DFT results

GFN1-xTB (tight binding) gives SnPb2Si13 (P-42m) (+1.2% biaxial strain in the (001) plane) an energy difference ΔE with respect to the unstrained lattice of 2.136 meV atom⁻¹ and an average of the two in-plane principal stresses (tension taken as positive) of 1.154 GPa.
PET-OMAD-S (machine-learned potential) gives Ti2Co3Ir (R-3m, no. 166) (strained +3.38% in shear between [11-20] and [0001]) an energy difference ΔE with respect to the unstrained lattice of 5.384 meV atom⁻¹ and a shearing stress of 4.004 GPa.
Stillinger-Weber (force field) gives CdZn2SeTe2 (P3m1) (-0.75% uniaxial strain along [11-20]) an energy difference ΔE with respect to the unstrained lattice of 0.291 meV atom⁻¹ and a uniaxial tensile stress (negative in compression) of -0.453 GPa.
PBEsol predicts that MnAu2Ag6 (P-1) (-2% uniaxial strain along [100]) (remark: doubtful) has an energy difference ΔE with respect to the unstrained lattice of 1.297 meV atom⁻¹.
r²SCAN gives CaPb3Ge2O8 (C2) (-1% uniaxial strain along [010]) an energy difference ΔE with respect to the unstrained lattice of 0.553 meV atom⁻¹ and a uniaxial tensile stress (negative in compression) of -1.186 GPa.
PET-MAD-S 1.6 (machine-learned potential) gives güggenite (MgCu2O3) (strained +4.5% in shear between [100] and [001]) an energy difference ΔE with respect to the unstrained lattice of 3.780 meV atom⁻¹ and a shearing stress of 2.690 GPa.
optPBE-vdW gives Sb4Te3 (R-3m, no. 166) (biaxially strained by -1.5% in the (0001) plane) an energy difference ΔE with respect to the unstrained lattice of 3.151 meV atom⁻¹ and an average of the two in-plane principal stresses (tension taken as positive) of -0.991 GPa.
PET-OMat-S (machine-learned potential) gives In7GaP2As6 (Pmm2, no. 25) (biaxially strained by -1% in the (001) plane) an energy difference ΔE with respect to the unstrained lattice of 1.332 meV atom⁻¹ and an average of the two in-plane principal stresses (tension taken as positive) of -0.767 GPa.